Calculations on AlB4Ta (P6/mmm) with r2SCAN yield a bulk modulus of 239 GPa.
Calculations on AgCuHgSe4Si (Pc) with r2SCAN+rVV10 yield a bulk modulus of 62 GPa.
Calculations on Cu4Dy4K2Se9 (C2/m) with r2SCAN yield a bulk modulus of 51 GPa.
With r2SCAN, we obtain for MgAu2In2 (Pmmn) a bulk modulus of 80 GPa.
With r2SCAN, we obtain for SrZn2Sb2 (P-3m1) a bulk modulus of 48 GPa.
With r2SCAN, we obtain for marcasite-type CoTe2 a bulk modulus of 75 GPa.
With r2SCAN+U, we obtain for BaMg2O8P2 (I41/acd) a bulk modulus of 109 GPa.
With r2SCAN, we obtain for ScNi4Ge2 (P42/mnm) a bulk modulus of 166 GPa.
With r2SCAN+U, we obtain for O7V3Zn (Pnma) a bulk modulus of 81 GPa.
With r2SCAN+rVV10, we obtain for BGe3Ta5 (P63/mcm) a bulk modulus of 223 GPa.
With r2SCAN, we obtain for AuZnGa (F-43m) a bulk modulus of 98 GPa.
Calculations on AlBBaO4 (P21/c) with r2SCAN yield a bulk modulus of 56 GPa.
Calculations on B2FeMn (P21/m) with r2SCAN yield a bulk modulus of 234 GPa.
With PBEsol, we obtain for CTi2Tl (P63/mmc) a bulk modulus of 138 GPa.
Calculations on NiGaSn (F-43m) with r2SCAN yield a bulk modulus of 109 GPa.
Calculations on GaGe17N18Zr36 (P-6m2) with r2SCAN yield a bulk modulus of 166 GPa.
With r2SCAN+rVV10, we obtain for Cu3In4N5Sr8 (Immm) a bulk modulus of 56 GPa.
Calculations on Ba3(PO4)2 (R-3m) with r2SCAN yield a bulk modulus of 80 GPa.
Calculations on Ga3Ni2Sr3 (Cmcm) with r2SCAN yield a bulk modulus of 45 GPa.
Calculations on Cr7Ho8MoO32 (I222) with r2SCAN+U yield a bulk modulus of 142 GPa.
With r2SCAN+rVV10, we obtain for In6PrPt2Sn (I4/mmm) a bulk modulus of 85 GPa.
With r2SCAN, we obtain for IrMoNi2 (Pnma) a bulk modulus of 286 GPa.
With r2SCAN, we obtain for CrLi8O6 (P63cm) a bulk modulus of 81 GPa.
Calculations on NiSb2Ti4 (I4/mcm) with r2SCAN yield a bulk modulus of 97 GPa.
Calculations on Mg8ZnN6 (P-1) with r2SCAN yield a bulk modulus of 111 GPa.
With r2SCAN, we obtain for Nd2O12W3 (Pbcn) a bulk modulus of 35 GPa.
With r2SCAN, we obtain for FeMn3 (P4/mmm) a bulk modulus of 111 GPa.
With LDA, we obtain for Cr2Ta (P63/mmc) a bulk modulus of 275 GPa.
With r2SCAN+rVV10, we obtain for wurtzite-derived orthorhombic N2SnZn (Pna21) a bulk modulus of 155 GPa.
With r2SCAN+rVV10, we obtain for Sb2Sc3Te (Immm) a bulk modulus of 71 GPa.
Calculations on GaNO2Zn2 (Cmc21) with r2SCAN yield a bulk modulus of 164 GPa.
With r2SCAN+rVV10, we obtain for AlAuSe2 (P42/m) a bulk modulus of 19 GPa.